Calculated properties

| Formula | Symmetry | Case | lab value | Theory | Calculated energy band gap [eV] |
|---|---|---|---|---|---|
| nickel germanide | P6/mmm, No. 191 | - | - | DFT (r2SCAN) | 0.00 |
| WC | P63mc | on the lattice of WN | unstrained WC (P-6m2): band gap 0 eV (a metal, no gap) | PW91 | 0.00 |